DFT results

PbGeSi2O8 (space group C2/m, no. 12)
functional: r²SCAN
direction-averaged hole mass m_h (harmonic mean): 1.404 mₑ

ZrSiC2 (space group P3m1)
functional: WC
direction-averaged hole mass m_h (harmonic mean): 0.472 mₑ

CdZn2S3 (space group P3m1)
functional: GGA-PBE
direction-averaged hole mass m_h (harmonic mean): 0.397 mₑ
modulus of rigidity (Hill average): 25.82 GPa
VRH Young's modulus: 68.03 GPa
C11: 100.3 GPa
C12: 42.45 GPa

HfSiO4 (space group R-3m), -1.5% biaxial strain in the (0001) plane
functional: GGA-PBE
remark: doubtful
direction-averaged hole mass m_h (harmonic mean): 2.005 mₑ

Fe3GaO6 (space group R3, no. 146)
functional: GGA-PBEsol
direction-averaged hole mass m_h (harmonic mean): 1.744 mₑ
largest atomic spin magnetic moment: 3.984 μB

Rb3Au3Sb2 (space group R-3m, no. 166)
functional: GGA-PBE
direction-averaged hole mass m_h (harmonic mean): 0.479 mₑ

ordered Rb0.5Li0.5Te0.25Se0.75 (space group P3m1, no. 156), under 0.5 GPa
functional: PBE+D3(BJ)
remark: doubtful
direction-averaged hole mass m_h (harmonic mean): 1.109 mₑ

CaScBiTe2Se2 (space group P2/m), on the lattice of CaYScTe2Se2
functional: GGA-PBEsol
direction-averaged hole mass m_h (harmonic mean): 0.410 mₑ